Calculated properties

At the r2SCAN+SOC level, Nb3Cu (P4/nmm) shows a DOS within ~0.4 eV of EF of 0.839 states/eV per atom.
At the TPSS level, the (0 1 0) surface of SnSi6C (Cm) (t_film = 3.6 Å) (remark: doubtful: it includes the strain energy of another functional's geometry) shows a γ_surf of 0.78 J/m2.